optB88-vdW//rev-vdW-DF2 predicts that the surface reaction SiCl₃I_ads → SiCl₂I_ads + Cl_ads on CoSi₂(110), Co/Si termination (remark: the same calculation in rev-vdW-DF2 missed its lab check; a lower path, on which other bonds change too, may exist) has a reaction barrier measured from the adsorbed reactant of 0.76 eV and a saddle-point energy with respect to the gaseous reactant of -0.03 eV.
rev-vdW-DF2 gives BH₃* dissociation to BH₂* + H* on Cl/Rh(211) with 5.6 Cl atoms/nm² (1.07 nm² cell) (remark: this method missed its lab check on clean surfaces' barriers) a reaction barrier measured from the adsorbed reactant of 0.12 eV, an activation energy of the reverse reaction from the separately adsorbed products of 0.51 eV and a transition-state destabilization relative to the clean surface, both energies referenced to the gas (positive = less stable) of 0.70 eV.
optB88-vdW//rev-vdW-DF2 gives the reaction Al(CH3)3* → Al(CH3)2* + CH3* on Al-terminated γ-TiAl(110) precovered with 4.4 N(CH3)2 per nm² (1.37 nm² cell) (remark: the same calculation in rev-vdW-DF2 missed its lab check on clean surfaces' barriers; an adsorbed state may be short-lived; it may split as it lands; the saddle has no imaginary mode on a rigid slab; the layer rearranges into a higher form than its reference, and a lower one may exist) a reaction barrier measured from the adsorbed reactant of 1.47 eV.
RPBE//rev-vdW-DF2 predicts that the reaction AlCpCl2* → AlCl2* + (Cp)* on Al/Cu-terminated η2-CuAl(001) (axes b < c < a) has a reaction barrier measured from the adsorbed reactant of 0.82 eV and a saddle-point energy with respect to the gaseous reactant of -0.16 eV.
optB88-vdW//rev-vdW-DF2 predicts that the reaction Mo(N(CH3)2)4* → Mo(CH3NCH2)(N(CH3)2)3* + H* on Si-terminated tetragonal MoSi2(112) precovered with 19.4 Mo per nm² (1.65 nm² cell) (remark: the same calculation in rev-vdW-DF2 missed its lab check on clean surfaces' barriers) has a reaction barrier measured from the adsorbed reactant of 0.35 eV and a saddle-point energy with respect to the gaseous reactant of -4.84 eV.
r²SCAN+rVV10//rev-vdW-DF2 predicts that the reaction Al(N(CH₃)₂)2(EtCp)* → Al(N(CH₃)₂)2* + (EtCp)* on Al/Co-terminated CoAl(110) (remark: the same calculation in rev-vdW-DF2 missed its lab check; an adsorbate's ring lies on the surface, and has nearly left its metal; the energy of spin polarization is rev-vdW-DF2's; the slab's lower magnetic state isn't used) has a reaction barrier measured from the adsorbed reactant of 0.53 eV.
RPBE//rev-vdW-DF2 gives the reaction N2H4* → NH2NH* + H* on Ir(211) precovered with 1.6 (MeCp) per nm² (1.82 nm² cell) a reaction barrier measured from the adsorbed reactant of 0.63 eV and an activation energy of the reverse reaction from the separately adsorbed products of 1.28 eV.
RPBE//rev-vdW-DF2 gives the reaction MoO(acac)2(OH)* → MoO2(acac)2* + H* on Mo(111) (acac: acetylacetonate) (remark: close to its periodic image, so may depend on the cell's size; the barrier may be far too high, as the path may not begin at the reactant's lowest pose) a reaction barrier measured from the adsorbed reactant of 1.31 eV.
RPBE//rev-vdW-DF2 predicts that the surface reaction CH₃C(CH)OH_ads → CH₃C(CH)O_ads + H_ads on RuAl(110), Al/Ru termination has a reaction barrier measured from the adsorbed reactant of 0.62 eV.
rev-vdW-DF2 gives the reaction Ru(CH2CHCHCH2)(PhEt)* → Ru(CH2CHCHCH)(PhEt)* + H* on Ru(0001) precovered with 1.3 PhEt per nm² (1.59 nm² cell, PhEt: ethylbenzene) (remark: this method missed its lab check on clean surfaces' barriers; an adsorbate's ring lies on the surface, and has nearly left its metal) a reaction barrier measured from the adsorbed reactant of 0.34 eV.
optB88-vdW//rev-vdW-DF2 gives the reaction Ir(C2H4)2(Cp)* → Ir(C2H4)2* + (Cp)* on Si-terminated IrSi(011) (axes b < a < c) (remark: the same calculation in rev-vdW-DF2 missed its lab check; the barrier may be far too high, as the path may not begin at the reactant's lowest pose; DFT didn't follow the whole path) a reaction barrier measured from the adsorbed reactant of 0.62 eV and a saddle-point energy with respect to the gaseous reactant of -1.07 eV.
rev-vdW-DF2 gives the reaction Ni(tmeda)* → Ni(CH3N(CH3)CH2CHN(CH3)CH3)* + H* on Ni/Si-terminated NiSi(010) (axes b < a < c) (tmeda: tetramethylethylenediamine) (remark: this method missed its lab check; the barrier may be too low, as DFT didn't follow the whole path; the barrier may be far too high, as the path may not begin at the reactant's lowest pose) a reaction barrier measured from the adsorbed reactant of 1.26 eV.